Calculated properties

Calculations on the reaction PH2C(CH3)3(g) → PHC(CH3)3* + H* (dissociative adsorption; PHC(CH3)3 goes to the Al atom and H to the As atom) at two bonded surface atoms (bare Al and bare As) on pristine AlAs(110) (simulation box cross-sectional area: 1.36 nm2) with r2SCAN+rVV10 (remark: this method missed its lab check on barriers) yield a forward barrier from the adsorbed state of 1.48 eV, a ΔE_TS (vs. separated reactants) of 0.06 eV and a reverse barrier height of 0.60 eV. Calculations on an O atom (neighbours Ga at 1.84 Å (which has 4 O), In at 2.03 Å (5 O), Zn at 2.07 Å (5 O)) in a-InGaZnO (In:Ga:Zn = 1:4:1) (pristine structure from quench run 1, 1 eV line broadening, absolute energy scale set by the measured peak of ZnO) with r2SCAN with half a core hole (remark: such values missed their lab check; a learned potential made the glass) yield a rising-edge energy at 0.25 Mb in the O K-edge absorption spectrum of 532.13 eV, a centroid energy of the O K-edge absorption spectrum between 528 and 548 eV of 539.08 eV, a position of the 1st of 3 absorption peaks at the O K edge of 533.9 eV, an O K-edge absorption peak energy (2nd of 3 peaks) of 536.8 eV and an O K-edge XANES peak position (peak 3 of 3) of 539.8 eV. With r2SCAN+rVV10 + SOC, we obtain for Cu atom adsorbed on the surface of a freestanding 1T-PtSe2 monolayer (remark: at one charge the adatom has sunk in, nearly as a split interstitial; such values missed their lab check) an acceptor ionization energy (-1/0) of 1.16 eV, a (-1/0) acceptor level below the conduction band of 0.23 eV and a vacuum-referenced (0/-1) charge transition level of -4.59 eV. Calculations on a surface Ta atom (bonded to 10 Ta, and to O of the adsorbate; level with the adsorbate-free surface's top heavy atom; one of 4 alike) beside intact adsorbed Mo(CO)6 on adsorbate-free Ta (110) facet (surface concentration Γ = 0.81 nm⁻²) with RPBE ΔSCF on r2SCAN+rVV10 geometries (remark: its lab check passed, but had no case like this) yield a BE(Ta 4f7/2) relative to the Fermi edge with single-line experimental calibration of 22.14 eV and a ΔBE(Ta 4f7/2) vs. the substrate peak of 0.58 eV. Calculations on Sn in place of one Si atom in the top plane of the Si-terminated ZrSi2(021) surface (axes c < a < b) with rev-vdW-DF2 (remark: this method missed its lab check on pure metals) yield an E_sub (Sn replacing Si, solid α-Sn and solid Si references) of -0.25 eV and an E_segr from a like site at 5.6 Å depth to this site (negative if exothermic) of -1.52 eV. Calculations on the gas-phase dissociative electron attachment e⁻ + GeCl3(NSi2H6) → GeCl2(NSi2H6)⁻ + Cl with CCSD(T)//ωB97X-D3(BJ) (remark: not checked against measurements) yield a thermodynamic threshold energy at 0 K of 0.36 eV. With optB88-vdW//rev-vdW-DF2, we obtain for O transfer from adsorbed CH3CH(CH3)O to the Si/Ti-terminated C54-TiSi2(131) surface (unit cell with a < b < c) to give CH3CHCH3* and O* (remark: not checked against measurements) a reaction energy with each species adsorbed separately of -0.90 eV. With r2SCAN meta-GGA, we obtain for H bound to the N vacancy in Ta4N3 (space group No. 139) (lowest-energy N site, H coordinated to 6 Ta) (remark: not checked against measurements; a site further from the vacancy may bind it more) a ZPE-uncorrected E_bind(H_i–vacancy) with attraction taken as positive of 0.08 eV and a vacancy trapping energy of interstitial hydrogen with zero-point correction (positive when trapping is favorable) of 0.03 eV. With r2SCAN+rVV10, we obtain for one Se atom on free-standing graphene with a divacancy whose 4 rim atoms are replaced by O (where it lands) a max. harmonic vib. freq. of the guest (frozen host) of 221 cm^-1, a 2nd highest harmonic wavenumber of the guest with the sheet frozen of 113 cm^-1 and a harmonic vib. freq. of the guest (3rd highest, fixed host) of 109 cm^-1. With rev-vdW-DF2, we obtain for HCl adsorbed on the silicon-terminated (112) face of tetragonal WSi2 already covered with 7.2 nitrogen atoms per square nanometer (slab area 1.24 × 10⁻¹⁴ cm² per cell) (remark: the surface itself rearranges; an adsorbed state may be short-lived) a Bader charge on the adsorbate (net) of 0.05 e, a ΔΦ_ads of -0.46 eV and a largest harmonic frequency of the adsorbed species of 2795 cm^-1. With transition-state theory on r2SCAN+rVV10, we obtain for one Ar atom in MgSiO3 in non-crystalline form (at one cell's bottleneck, in a ring of 3 Mg, 3 Si and 6 O atoms, centred 2.03 Å from the nearest atom of the undisturbed glass, closest contact Ar to O 2.60 Å) (remark: not checked against measurements; a learned potential made the glass; bonds of the glass change; one of the path's saddles is unconfirmed, so the barrier may be too low; a lower path may be missing; uncertain by an order of magnitude or more; a real film may be far more permeable) a log10 P at 25 °C for that cell (dilute-gas permeability P in mol/(m·s·Pa)) of -80.0, a log10 P at 200 °C for that cell (dilute-gas permeability P in mol/(m·s·Pa)) of -55.5, a log10 P at 400 °C for that cell (dilute-gas permeability P in mol/(m·s·Pa)) of -43.1 and a log10 P at 900 °C for that cell (dilute-gas permeability P in mol/(m·s·Pa)) of -30.5. With r2SCAN meta-GGA, we obtain for an In DB (neighbors: 2 P, 1 O) near the Al2O3/InP(001) interface (In-terminated InP) (0.5 Å into the InP from interface 1, the upper cation-terminated (001) face of InP against Al2O3, total charge +1, reaction: In-H → bare In + H in a nearby bond) (remark: one path at one site in one model; the bonds that change differ from those named; not checked against measurements) a transition-state total energy relative to the neutral passivated site plus a hole at the InP valence-band edge of 0.74 eV and a product-state energy relative to the isolated neutral passivated site and a hole at the top of the InP valence band of 0.04 eV. Calculations on the reaction Si-Si + HCl → Si-Cl + H-Si of one molecule with one Si-Si bond in amorphous SiOₓ with x = 1.75 (modelled as Si40O70) (at one 2.3 Å bond picked for a low product, with the attacked Si bonded to 3 O and 1 Si, and the leaving Si to 3 O and 1 Si at angles of 110°, 110° and 111° to the bond) with PBE0-D3(BJ) on r2SCAN+rVV10 geometries (remark: the same calculation in r2SCAN+rVV10 missed its lab check on reaction energies; the glass is a bond-switching model) yield a ΔE_rxn (vs. free molecule + empty glass, negative = favourable) of -0.87 eV. With r2SCAN+rVV10//rev-vdW-DF2, we obtain for the reaction SiH2I2* → SiH2I* + I* on Si-terminated tetragonal MoSi2(112) precovered with 9.7 CO per nm² (slab area 1.24 × 10⁻¹⁴ cm² per cell) (remark: the same calculation in rev-vdW-DF2 missed its lab check on clean surfaces' barriers; the layer has a lower arrangement that the search missed; the barrier may be too high, as the path starts above the reactants' lowest state; the surface itself rearranges; counts from the reactant's rearranged layer; the top may be too high, as its layer is in a higher form than the reactant's; may include a further rebuilding of the surface) a transition-state energy referenced to the vapor-phase reactant of 1.57 eV. With r2SCAN on HSE06 geometries, we obtain for Ni on the Ge site in rutile GeO2 (charge -1, spin 1/2, about D2h symmetry, nucleus: O with 3 Ge at 1.86 to 1.89 Å, 4.38 Å from the atom with the most spin, mean of 2 alike) a ¹⁷O quadrupole coupling constant of 7.65 MHz and a N↑ − N↓ in the atom's Voronoi cell of 0.008 electrons. Calculations on Re on Si's site in beta-Si3N4 (space group P63/m) (charge 0, spin 1/2, about Cs symmetry, nucleus: Re with 5 N at 1.89 to 2.58 Å, part of the defect and with the most spin) with PBEsol on HSE06 geometries yield a N↑ − N↓ in the atom's Voronoi cell of 0.635 electrons. Calculations on an ordered monolayer of the thiol C2H6S (R-SH → RS* + H*, R = ethyl, H* on a surface anion) on clean wz-ZnO(10-10) surface (4.47 × 10¹⁴ molecules/cm², 3 per cell) with rev-vdW-DF2 (remark: this kind of calculation missed its lab check; such changes were mostly too negative) yield a ΔΦ (vacuum level shift, no band bending) of -0.84 eV. With RPBE at r2SCAN's lattice, we obtain for a pair made of Si on the Al site and Ti on the Al site in wurtzite AlN (charge +1, C1 symmetry, atom: the defect's Si, with 4 N as neighbours) an ω_E (stiffest axis, all other atoms clamped) of 564 cm^-1. Calculations on an In atom (neighbours O at 2.10, 2.12, 2.15, 2.29 and 2.58 Å; H at 1.99 Å; nearest metal In at 3.25 Å; 1.99 Å from the defect) at interstitial H (charge -1; as H on metal; nearest metals In at 2.0 Å, In at 2.1 Å, In at 2.8 Å, In at 3.0 Å and Zn at 3.0 Å) in amorphous indium zinc oxide with an atomic In:Zn ratio of 2:1 with HSE06 on r2SCAN geometries (remark: such values missed their lab check, which had only other elements; a learned potential made the glass; usually not the lowest form at this charge; includes a lasting rearrangement of the glass) yield an indium-115 quadrupolar coupling C_Q of 247 MHz and an asymmetry parameter η of the electric field gradient tensor of 0.44. With r2SCAN+rVV10, we obtain for the band of the bend of OH bonded to Hf and Si (mixed with the Si-O stretch of OH bonded to Si; bend of OH bonded to Si; the higher in wavenumber of 2 such; 2 modes per cell) at the reacting site before the step Hf-O-H* + AlMe3 → Hf-O-AlMe2* + CH4 (earlier: HfCl4 binds at O-H and loses Cl as HCl, then H2O replaces the grafted group's Cl with OH, releasing HCl (three times)) on hydroxylated (101) face of α-cristobalite SiO2 with 4.9 OH nm⁻² present as single silanols (computational cell 1.6 nm² in area) (remark: such values missed their lab check in r2SCAN+rVV10) an ω_harm (lowest mode of the band) of 996 cm^-1, a highest harmonic normal-mode frequency within the band of 1015 cm^-1, a harmonic frequency (E ⊥ surface) of 996 cm^-1 and a harmonic wavenumber ν̃ probed by an in-plane electric field of 1005 cm^-1. With r2SCAN meta-GGA, we obtain for Rh on the Nb site in B-Nb2O5 (space group No. 15) (remark: the spin is unsure) a no. of unpaired electrons for defect charge +2 of 2, a no. of unpaired electrons for defect charge +1 of 3, a no. of unpaired electrons for defect charge 0 of 2, a no. of unpaired electrons for defect charge -1 of 1, a no. of unpaired electrons for defect charge -2 of 0.0 and a μ_Rh in the PAW sphere at defect charge state q = +2 of 0.91 μ_B. Calculations on H2O(ads) on C2H5-precovered Ru(10-15) with a C2H5 areal density of 5.9 × 10^14 cm⁻² (slab area 1.35 × 10⁻¹⁴ cm² per cell) with optB88-vdW//rev-vdW-DF2 (remark: the same calculation in rev-vdW-DF2 missed its lab check on clean surfaces; the layer has a lower arrangement that the search missed; the search may have missed a lower arrangement of the layer) yield an adsorption energy, with more negative values meaning stronger binding of -0.37 eV. Calculations on CO on Ru/Si-terminated CsCl-type RuSi(110) precovered with 12.3 O atoms per square nanometre (slab area 0.97 × 10⁻¹⁴ cm² per cell) with rev-vdW-DF2 (remark: the surface itself rearranges; the layer rearranges into a lower form than its reference; the search may have missed a lower arrangement of the layer; may include a further rebuilding of the surface) yield a shortest adsorbate-to-substrate C–Ru bond distance of 1.88 Å and a r(C–O) within the adsorbate of 1.16 Å. Calculations on the reaction HfCp2(NH)* → HfCp2N* + H* on Hf/N-terminated HfN(100) with rev-vdW-DF2 (remark: this method puts whole depositions too far uphill; an adsorbate's ring lies on the surface, and has nearly left its metal) yield a reaction energy with each species adsorbed separately of 0.26 eV. Calculations on an ordered monolayer of the phosphonic acid C11H26NO3P (R-PO(OH)2 → RPO3H* + ½ H2, R = 11-aminoundecyl) on Cu(100) (clean surface) (4.51 × 10¹⁴ molecules/cm², 2 per cell) with optB88-vdW on rev-vdW-DF2 geometries (remark: not checked against measurements; noisy by about 0.05 eV) yield a WF of the uncoated surface of 4.85 eV. Calculations on an ordered monolayer of the aminosilane C16H37NSi (O-H* + R-SiMe2(NMe2) → O-SiMe2R* + HNMe2, R = dodecyl) on Si(111), with one OH on each top Si atom (2.61 × 10¹⁴ molecules/cm², 1 per cell) with r2SCAN+rVV10 on rev-vdW-DF2 geometries (remark: not checked against measurements) yield a monolayer formation energy per molecule from the uncoated substrate and the vapor (negative values favorable) of -1.59 eV. With PBEsol ΔSCF on r2SCAN+rVV10 geometries, we obtain for a surface Hf atom (bonded to 6 O, and to Cl of the adsorbate; 1.6 Å below the adsorbate-free surface's top heavy atom; one of 2 alike) beside intact adsorbed NbCl5 on hydroxylated m-HfO2(-111) with terminal and bridging OH coverages of 2.3 and 2.3 nm⁻² (surface concentration Γ = 0.76 nm⁻²) (remark: its lab check passed, but had no case like this; its calibration, in a metal, may not carry over; a bond of the surface opens; less sure for a transition metal in a compound) a Hf 4f7/2 core ionization energy (relative to the vacuum level of the surface with no adsorbate, calibrated using one experimental peak) of 21.13 eV. With HSE06-D3(BJ)//r2SCAN+rVV10, we obtain for the reaction Zr(CH3COO)* + 3 F* → Zr vacancy + ZrF3(CH3COO)(g) at a top Zr atom (originally bonded to 6 F; already out on the surface, 6.4 Å from its lattice site) on fluorinated m-ZrO2(-111) with 18.0 F/nm² (after surface restructuring, in a cell of 1.33 nm²) (remark: not checked against measurements; the surface has many rebuilt forms, and lower ones may exist; the surface is metastable, as it has a lower form) an E_des of the etch product of 3.16 eV. Calculations on O_i near the SiO2/4H-SiC(11-20) interface (on the amorphous SiO2 side of interface 1 at 3.5 Å, 1 O + 1 Si neighbours in the +1 state and 2 Si in the -2 state) with HSE06 hybrid DFT (remark: one site in one model; a metastable level; the defect moves or rebonds away from this site; not converged with the cell's size; this method missed its lab check) yield a 0/-1 CTL referenced to the 4H-SiC VBM of 1.66 eV, an ε(0/-1) relative to the conduction band minimum of 4H-SiC, measured downward of 1.47 eV, an ε(0/-1) − E_VBM, a-SiO2 of 3.99 eV and an energy from the 0/-1 transition level up to the amorphous SiO2 CBM of 3.48 eV. With HSE06 at r2SCAN's lattice, we obtain for a pair made of an As-on-Ga antisite defect and interstitial H in zinc-blende GaAs (charge +1, C3v symmetry, local vibrational mode: the 2nd highest of 2, a bend or wag of H across its bond to As, 2-fold degenerate) a harmonic vibrational frequency (64-site supercell, single k-point) of 726 cm^-1. Calculations on the aqueous cleavage of the Ti-N bond of Ti(OOH)(OH)2-NHTi(OH)3 (a cluster model of titanium nitride in peroxide) by H2O2 (keeping its O-O bond) (3 further explicit waters, etchant at 1 mol/L, a path on which the metal first binds the new group) with ωB97M-V/SMD//B3LYP-D4 (remark: this method missed its lab check; the vibrations don't confirm a saddle; includes the metal's uptake of water; the metal may hold too few waters; forms with a further bridge, which can be much lower, were left out) yield an E_el(TS4, Ti–N cleavage) − E_el(separated reactants) of -77.1 kJ mol⁻¹. Calculations on the band of the in-plane vibration of H bonded to three Ir (the lower in wavenumber of 2 such; one mode per cell) at the reacting site after the step Ru(EtCp)2 → C14H17Ru* + H* (Ru(EtCp)2 dissociates at a C-H bond of an ethyl's CH3) on bare (111)-oriented Ir (computational cell 1.0 nm² in area) with rev-vdW-DF2 (remark: such values missed their lab check in r2SCAN+rVV10; the product may have lower forms) yield a vibrational frequency in the harmonic approximation of 572 cm^-1.